{"compound": "Cu3BSe3", "space_group": "R3, no. 146", "method": "r²SCAN", "mass density [g/cm^3]": 5.49, "decomposition energy ΔE_d (compound minus competing phases) [meV per atom]": 185, "atomization energy per atom [eV/atom]": 3.66}
{"compound": "YB2C", "space_group": "Pbam, no. 55", "method": "r2SCAN+rVV10", "magnetic moment [μ_B/atom]": 0.0}
{"compound": "Rb2PuF6", "space_group": "R-3m, no. 166", "method": "r2SCAN+rVV10", "G [GPa]": 3, "modulus of elasticity [GPa]": 8}
{"compound": "tetragonal WSi2", "method": "GGA-PBE", "E_f [eV/atom]": -0.3, "expt.": "formation enthalpy = -92.9 kJ/mol, or -0.321 eV/atom (tetragonal)"}